{"compound": "monoclinic K3Ca2NpO6", "space_group": "C2/m", "method": "DFT (r2SCAN)", "size of the spin moment per neptunium atom with spin-orbit interaction included [Bohr magnetons]": 1.70, "total spin magnetic moment with spin-orbit coupling [μB per formula unit]": 1.88}
{"compound": "monoclinic Sr2HfNbO6", "space_group": "C2/m", "method": "DFT (r2SCAN)", "size of the spin moment per niobium atom with spin-orbit interaction included [Bohr magnetons]": 0.26}